DFT results

formula & space group & case & theory & energy in BEEF-vdW above the mixture of its competing phases [meV per atom] \\
\hline
YPd2Sb & Fm-3m & compare: mixture & BEEF-vdW against the same mixture & 47 \\
cubic LiRh$_2$Al & #225 & compare: mixture & BEEF-vdW against the same mixture & 12 \\
BaSrNH & P3m1 & compare: mixture & BEEF-vdW against the same mixture & 34 \\
tetragonal SrBi$_3$ & #139 & compare: mixture & BEEF-vdW against the same mixture & 42 \\